First-principles data

| crystal | system | method | remark | result |
|---|---|---|---|---|
| initial complex formed between Pt(CH<sub>3</sub>)<sub>2</sub> and HI in the gas phase before the oxidative-addition step that yields PtH(CH<sub>3</sub>)<sub>2</sub>I | multiplicity: singlet | ωB97X-D3(BJ) | - | I-H distance (bond that the reaction breaks) 1.62 Å; I-H Mayer bond order (bond that the reaction breaks) 0.95; Pt-I distance (bond that the reaction forms) 2.65 Å; Pt-I Mayer bond order (bond that the reaction forms) 0.46; Pt-H distance (bond that the reaction forms) 3.39 Å; Pt-H Mayer bond order (bond that the reaction forms) 0.00 |
| oxidative addition reaction W(CO)<sub>5</sub> + HI → WHI(CO)<sub>5</sub> in the gas phase | - | ωB97X-D3(BJ) | - | I-H distance (broken bond, in the product) 4.28 Å; I-H Mayer bond order (broken bond, in the product) 0.04; W-I distance (new bond in the product) 2.77 Å; W-I Mayer bond order (new bond in the product) 0.83; W-H distance (new bond in the product) 1.72 Å; W-H Mayer bond order (new bond in the product) 0.68 |
| the gas-phase oxidative addition MoCp2 + HI → MoHCp2I | - | ωB97X-D3(BJ) | - | I-H distance (broken bond, in the product) 2.91 Å; I-H Mayer bond order (broken bond, in the product) 0.00; Mo-I distance (new bond in the product) 2.78 Å; Mo-I Mayer bond order (new bond in the product) 0.86; Mo-H distance (new bond in the product) 1.65 Å; Mo-H Mayer bond order (new bond in the product) 0.83 |
| the gas-phase oxidative addition RhCl3 + HI → RhHCl3I | - | ωB97X-D3(BJ) | - | I-H distance (reacting bond in the second reactant) 1.61 Å; I-H Mayer bond order (reacting bond in the second reactant) 0.99; Hirshfeld charge on the I in the second reactant -0.06 e |
| oxidative addition reaction Rh(CH<sub>2</sub>CHCH<sub>2</sub>)(CO)<sub>2</sub> + HI → RhH(CH<sub>2</sub>CHCH<sub>2</sub>)I(CO)<sub>2</sub> in the gas phase | - | ωB97X-D3(BJ) | the path may end in a higher isomer of the product | I-H distance (broken bond, in the product) 4.28 Å; I-H Mayer bond order (broken bond, in the product) 0.07; Rh-I distance (new bond in the product) 2.73 Å; Rh-I Mayer bond order (new bond in the product) 0.84; Rh-H distance (new bond in the product) 1.56 Å; Rh-H Mayer bond order (new bond in the product) 0.82 |
| reactant complex of the gas-phase oxidative addition Ru(cymene) + HI → RuH(cymene)I | triplet; cymene: p-cymene | ωB97X-D3(BJ) | - | I-H distance (bond that the reaction breaks) 1.62 Å; I-H Mayer bond order (bond that the reaction breaks) 0.93; Ru-I distance (bond that the reaction forms) 2.62 Å; Ru-I Mayer bond order (bond that the reaction forms) 0.59; Ru-H distance (bond that the reaction forms) 3.53 Å; Ru-H Mayer bond order (bond that the reaction forms) 0.03 |
| the transition state of the gas-phase oxidative addition Pt(CH3)2(cod) + HI → PtH(CH3)2(cod)I | singlet path; cod: 1,5-cyclooctadiene | ωB97X-D3(BJ) | - | I-H distance (breaking bond) 1.87 Å; I-H Mayer bond order (breaking bond) 0.53; Pt-I distance (forming bond) 2.90 Å; Pt-I Mayer bond order (forming bond) 0.35; Pt-H distance (forming bond) 1.70 Å; Pt-H Mayer bond order (forming bond) 0.40 |
| reactant complex of the gas-phase oxidative addition Rh(acac)(cod) + HI → RhH(acac)(cod)I | singlet; acac: acetylacetonate, cod: 1,5-cyclooctadiene | ωB97X-D3(BJ) | - | I-H distance (bond that the reaction breaks) 1.68 Å; I-H Mayer bond order (bond that the reaction breaks) 0.81; Rh-I distance (bond that the reaction forms) 3.60 Å; Rh-I Mayer bond order (bond that the reaction forms) 0.16; Rh-H distance (bond that the reaction forms) 1.95 Å; Rh-H Mayer bond order (bond that the reaction forms) 0.14 |